Simulation summary

According to r²SCAN, N solute at the (10-12)[1-210] symmetrical tilt grain boundary in hcp Ru (one solute atom per 0.69 nm²) (remark: this method missed its lab check) has a solute trapping energy at the most stable trap site relative to an interstitial site in bulk Ru, negative if trapped of -1.08 eV.